Simulation summary

a-InGaZnO4 obtained at a quenching rate of 3 K ps⁻¹, O atom (bonded to 1 In, 1 Ga and 1 Zn; 2.78 Å from the defect) at an O vacancy (charge +2; the missing O was bonded to 2 In, 1 Ga and 1 Zn; nearest metals Zn at 2.0 Å, In at 2.4 Å, Ga at 2.6 Å, In at 2.8 Å and Zn at 3.2 Å); DFT-r2SCAN (remark: not checked against measurements; a learned potential made the glass; without the cell's charged background, about 0.2 eV higher per unit of positive charge; with the core hole its sign may differ); initial-state O 1s core-level binding energy shift relative to the O average in the defect-free film -0.35 eV; initial-state ΔBE(O 1s) vs. the same atom without the defect 0.07 eV